Computed values

[r²SCAN+rVV10] a-SiO2 with OH coverage of 4.1 nm⁻², C atom (in a molecule with no bond to the surface; bonded to 3 H and C) of intact adsorbed SiMe3(OEt), surface concentration Γ = 0.69 nm⁻² (remark: one small patch, and a learned potential made the glass; the surface is metastable, as it has a lower form): bond length C-H = 1.09 Å, bond length C-C = 1.51 Å, height above the adsorbate-free surface's top heavy atom = 1.2 Å